Simulation summary

InGaZnO₄ in a low-density amorphous state at 5.24 g/cm³, Zn atom (bonded to 3 O; to 4 O without the defect; 1.62 Å from the defect) at an O vacancy (charge 0; the missing O was bonded to 1 Ga and 2 Zn; nearest metals Ga at 1.4 Å, Zn at 1.6 Å, Zn at 2.4 Å, Zn at 3.2 Å and In at 3.5 Å) by DFT (r2SCAN) (remark: such values missed their lab check; a learned potential made the glass) => quadrupole coupling C_Q of ⁶⁷Zn -12.8 MHz, field-gradient asymmetry η 0.20